First-principles data

Crystal; Symmetry; Theory; Maximum phonon frequency at Γ (simulation cell) [cm-1]
monoclinic AuPd2Mg; C2/m, monoclinic; PET-OMAD-S (machine-learned potential); 252.6
beta-HgS; -; r2SCAN meta-GGA; 269.2